orthorhombic B2GaP3 (Imm2, No. 44) by N12 (remark: doubtful: it includes the strain energy of another functional's geometry) → formation energy -0.30 eV per atom
trigonal PtCu2 intermetallic (P-3m1, No. 164), (11-20) surface plane, film thickness 8.0 Å by HSE12s (remark: doubtful: it includes the strain energy of another functional's geometry) → surface energy 1.81 J/m²
monoclinic titanium platinum silicide Ti3Pt4Si4 (C2/m, No. 12) by r2SCAN+SOC → density of states within about 0.4 eV of the Fermi level 0.476 states/eV per atom
tetragonal BiLa2SbTe2 (P-4m2, No. 115), Mn replacing Bi (Mn_Bi), 1 in every 4 substituted by r²SCAN (remark: doubtful) → substitution energy 1.28 eV
Sn3Ge3S4Te2 (Cm) by SG4 (remark: doubtful: it includes the strain energy of another functional's geometry) → formation energy -0.28 eV per atom
rhombohedral BaIrNiCu intermetallic (R3m, No. 160), (11-20) surface plane, film thickness 6.3 Å by HISS → calculated band gap 0.00 eV
tetragonal Hf3Au5 intermetallic (P4/mmm, No. 123), neutral Au vacancy (V_Au) (site 2 of 3), 32-atom supercell by GGA-PBEsol → density of states within about 0.4 eV of the Fermi level 0.548 states/eV per atom
cubic calcium iridium germanide Ca3Ir4Ge4 (I-43m, No. 217), neutral Ca vacancy (V_Ca), 33-atom simulation cell, with respect to the elemental phases by GGA-PBEsol → formation energy 2.70 eV
InAl3AsSb3 (Amm2), Ge substituting for Al (next to 1 As and 3 Sb), 1 in 12 by GGA-PBEsol (remark: doubtful) → substitution energy 1.10 eV
MnFe3Se4 (P-42m), Te substituting for Se, 1 in 16 by r²SCAN → largest spin moment on one atom 3.307 μB
MgTi2Pd4Zn (R-3m), neutral Mg vacancy, 32-atom cell by GGA-PBEsol → density of states within about 0.4 eV of the Fermi level 0.866 states/eV per atom
NbPtS2Se2 (Pm), sheet, 3 layers by r2SCAN+D3(BJ)+SOC (remark: doubtful) → work function 5.15 eV
HfTiNbN3 (P3m1), (11-20) surface, 9.3 Å film by r²SCAN → density of states within about 0.2 eV of the Fermi level 0.453 states/eV per atom
hexagonal Ba3C3N3Rh (P63/m, No. 176), (0001) surface plane, film thickness 8.6 Å by vdW-DF-cx (remark: doubtful: it includes the strain energy of another functional's geometry) → surface energy 0.79 J/m²
monoclinic Zr3Pd2Zn7 intermetallic (C2/m, No. 12) by GGA-PBEsol → density of states within about 0.4 eV of the Fermi level 0.830 states/eV per atom
ZrTiCo2Ge2 (Pmn21) by r²SCAN → density 7.675 g/cm³, mean distance to the nearest neighbour 2.465 Å, lattice constant a 3.859 Å, lattice constant b 6.391 Å, lattice constant c 7.058 Å, mean distance from Zr to its 16 nearest neighbours 2.985 Å